compound & space group & system & functional & remark & result \\
\hline
bare, unpassivated amorphous InGaZnO$_{4}$ & - & C atom (in C6H15O3Si; bonded to 2 H, O and C; one of 3 alike) of reacted Si(OEt)4 (split into C6H15O3Si (on O and Zn) and C2H5O (on Zn)), adsorbate coverage of 0.86 per nm² & r²SCAN ΔSCF on r²SCAN+rVV10 geometries & its lab check passed, but had no case like this; one small patch, and a learned potential made the glass; other products may be lower & C 1s XPS peak position on a binding-energy scale zeroed at the adsorbate-free surface's vacuum level and calibrated with one measured line 292.54 eV \\
β-Si$_{3}$N$_{4}$ (10$\bar{1}$0) facet taken from the bare state to a loading of 1.5 adsorbed HCl per nm² & - & 1.32 nm² surface cell & r²SCAN+rVV10 & a rebuilt layer, which a real surface needn't reach & E$_{HOMO}$ of the slab's top half (vs. vacuum level) -5.36 eV; LUMO energy of the top half of the slab with respect to the vacuum level -2.98 eV \\
amorphous In-Zn-O with In:Zn = 1:2 & - & In atom (bonded to 6 O; 2.98 Å from the defect) at interstitial H (charge -1; as a hydroxyl; nearest metals In at 2.6 Å, Zn at 2.7 Å, In at 2.8 Å, Zn at 2.8 Å and Zn at 2.9 Å) & r2SCAN meta-GGA & such values missed their lab check, which had only other elements; a learned potential made the glass; metals trap two of the electrons, and in HSE06 such forms are almost never as stable as charge +1; includes a lasting rearrangement of the glass & C_Q (e²qQ/h) of ¹¹⁵In -277 MHz; electric-field-gradient (EFG) asymmetry η 0.27 \\
transition state 2 of the aqueous-phase Ga(OH)$_{2}$(H$_{2}$O)-AsH$_{2}$ + H$_{3}$PO$_{4}$ reaction (Ga–As scission, cluster model of GaAs) & - & 2 further explicit waters, etchant at 1 mol/L, a path on which the metal first binds the new group; at this point: 2 H transfers & B3LYP-D4/C-PCM & - & interatomic distance r(Ga-As) for the bond to the departing group 2.420 Å; imaginary frequency magnitude 1025 1/cm \\
OH- and H-passivated Si(100)-2×1 (one of each per dimer, OH lining one side of the row and H the other) & - & C atom (bonded to 2 H, C and Al; one of 3 alike) of intact adsorbed AlEt3, adsorbate coverage of 0.85 per nm² & HSE06 ΔSCF on r²SCAN+rVV10 geometries & its lab check passed, but had no case like this & C 1s XPS peak position on a binding-energy scale zeroed at the adsorbate-free surface's vacuum level and calibrated with one measured line 287.15 eV \\
gaseous SrF & - & name: strontium monofluoride & ωB97M-V//ωB97X-D3(BJ) & - & Sr 5s weight in the hole orbital created by vertical ionization 87 %; fraction of the orbital vacated by vertical ionization not spanned by the occupied free-atom shells 12 %; rms radius of the hole orbital for vertical ionization 2.4 Å \\
elementary step CH$_{3}$O* + * → HCHO* + H* on NiSi$_{2}$(111) with Si termination & - & - & harmonic transition-state theory on r²SCAN+rVV10//rev-vdW-DF2 & the same calculation in rev-vdW-DF2 missed its lab check on barriers; the barrier may be too low, as DFT didn't follow the whole path & lg(k$_{fwd}$/s⁻¹) at 200 °C -6.1; lg(k$_{fwd}$/s⁻¹) at 300 °C -2.9; lg(k$_{fwd}$/s⁻¹) at 400 °C -0.6; log10(k$_{rev}$/s⁻¹) at 300 °C, per site at unit coverages 3.6 \\
t-HfO$_{2}$ (space group P42/nmc) with 3.12% Sn on cation sites and 1.56% uncompensated V_O per O site & - & fully relaxed, single Hf$_{31}$SnO$_{63}$ SQS & r²SCAN+rVV10 & - & ρ 10.446 g/cm^3 \\
alpha-quartz SiO2 & P3221 & interstitial O, net spin 0 μB at charge 0 and 1 μB at charge -1 & r2SCAN meta-GGA & a lower electronic state was found; such barriers missed their lab check, and real ones can be far lower & E$_{b}$,p (classical, CC diagram, q = -1 before capture) 0.02 eV \\
clean TiN(100) versus NH$_{2}$/NH-terminated amorphous Si$_{3}$N$_{4}$ (4.3 and 4.3 nm⁻², respectively) & - & initial uptake of bis(cyclopentadienyl)ruthenium after the inhibitor acetylacetone (enol) (100 Pa; a layer with a one-molecule gap in each cell wherever it stays), precursor pressure at the surface 10 Pa & transition-state theory on optB88-vdW//r²SCAN+rVV10 (no better than guessing on published processes) & r2SCAN+rVV10 missed its lab check on sticking probabilities; first steps on ideal surfaces, not a film's selectivity; one patch of a glass that a learned potential made; the limits are for a further step that takes 1 s or no time; the slab has a lower form; this approach missed its lab check on selectivity; uptake on TiN(100) may be too low & lower bound on log₁₀(r_TiN(100)/r_Si$_{3}$N$_{4}$) at 150 °C 2.6; lower bound on log₁₀(r_TiN(100)/r_Si$_{3}$N$_{4}$) at 250 °C -0.1; lower bound on log₁₀(r_TiN(100)/r_Si$_{3}$N$_{4}$) at 350 °C -1.9; upper-bound log10 uptake-rate ratio TiN(100)/Si$_{3}$N$_{4}$ at 150 °C 10.2; upper-bound log10 uptake-rate ratio TiN(100)/Si$_{3}$N$_{4}$ at 250 °C 8.4; upper-bound log10 uptake-rate ratio TiN(100)/Si$_{3}$N$_{4}$ at 350 °C 7.2 \\
vacuum-separated Hf$_{0.5}$Zr$_{0.5}$O$_{2}$ (101) slab containing 8 cation planes and constructed from the non-centrosymmetric orthorhombic structure (space group Pca2_1) & - & polar c axis, layer-by-layer Hf/Zr ordering, coverage of 3 H$_{2}$O on each face with 1 H⁺ relocated from the positive to the negative face, both per 37 Å² & one-shot HSE06 on r²SCAN+rVV10 orbitals and geometries & not checked against measurements; some molecules are loosely bound and turn easily; sensitive to the arrangement of H & ionisation potential shift relative to the clean slab (measured from the bulk valence band maximum, averaged over the two faces) -0.94 eV \\
the reaction CH2CHCH2O* → CH2CHCHO* + H* on Cu(111) & - & - & rev-vdW-DF2 & - & stretched C-H bond length in the TS geometry (bond breaking) 1.60 Å; rigid-slab imaginary frequency at the first-order saddle point, given as a positive number 939 1/cm; net atomic Bader charges summed over the adsorbate in the transition state -0.62 e; zero-point energy correction to the forward activation energy -0.19 eV \\